Na2LiGaF6 (space group Fm-3m, no. 225) was studied in rev-vdW-DF2, where its calculated band-gap energy equals 5.70 eV.
MgTiTeO6 (space group P312) was studied in r2SCAN (remark: without LO-TO splitting), where its ω_max(Γ) equals 687 cm^-1.
Ca3W2O9 (space group R-3m, no. 166) was studied in r2SCAN, where its volume equals 12.0 Å³ per atom.
ScZrBi (space group P4/nmm, no. 129) was studied in PBEsol, where its lowest zone-center optical phonon frequency (negative if imaginary) equals 63.64 cm^-1.